DFT results

DFT-r2SCAN predicts that the (0001) BiCrTeO₆ surface (#163) has a surface energy of 0.78 J m-2.